First-principles data

CdHg2Te3 in I4/mmm, no. 139 | PBEsol | volume per atom 27.1 Å³ per atom